compound & symmetry & theory & result \\
\hline
monoclinic BaIn(AsO$_4$)$_2$ & C2/m, #12 & r2SCAN & mean Bader charge (Ba) 1.71 e; mean Bader charge (In) 2.09 e; mean Bader charge (As) 2.82 e; mean Bader charge (O) -1.18 e \\
Y2CrS4 & Pca21 & r2SCAN & electrons per atom (filled shells, Y 4d) 1.7; electrons per atom (filled shells, Cr 3d) 4.7; band centre from the valence band top (filled shells, Cr 3d) -1.98 eV; electrons per atom (filled shells, S 3p) 4.8; band centre from the valence band top (filled shells, S 3p) -3.69 eV \\
triclinic C$_{15}$H$_9$BrN$_2$O & P$\bar{1}$, #2 & r2SCAN+rVV10 & hole mass (at 19° from c) 2.6 m_e; hole mass (at 12° from b) 19 m_e \\
orthorhombic Ca$_6$MgZn$_5$ & Cmmm, #65 & r2SCAN & permittivity at 633 nm (ε1) -3.1; permittivity at 633 nm (ε2) 11 \\
monoclinic KMn$_2$O(HPO$_4$)(PO$_4$) & P2$_1$/m, #11 & r2SCAN+U & electron mass (at 2° from a) 1.4 m_e; electron mass (along b) 1.5 m_e; electron mass (at 2° from the normal to the ab plane) 5.7 m_e \\
monoclinic La$_4$AsP$_2$Te & P2/m, #10 & r2SCAN+rVV10 & electrons per atom (filled shells, La 5d) 2.0; electrons per atom (filled shells, La 4f) 0.2; band centre from the Fermi level (filled shells, La 4f) -2.13 eV; electrons per atom (filled shells, As 4s) 1.5; band centre from the Fermi level (filled shells, As 4s) -10.19 eV; electrons per atom (filled shells, As 4p) 3.8 \\
ScPd2Sn2 & Pmmn & r2SCAN & elastic constant (C44) 19.8 GPa; elastic constant (C55) 38.7 GPa; elastic constant (C66) 25.8 GPa \\
monoclinic NaAuBr$_4$ & P2$_1$/c, #14 & r2SCAN+rVV10 shifted to the HSE06 gap & calculated onset above band gap 0.22 eV; onset of direct absorption at 10 per μm 2.59 eV; direct absorption at 589 nm 0.16 per μm; efficiency of an ideal solar cell 0.5 μm thick by direct absorption 16.9 % \\